First-principles data

* monoclinic Sn6AsTe3S2 [C2/m], (010) slab, 12.7 Å film: DFT (PBEsol) surface energy σ 0.29 J/m^2
* rhombohedral B4PAsSb2 [R3m]: revTPSS calculated bandgap energy 0.39 eV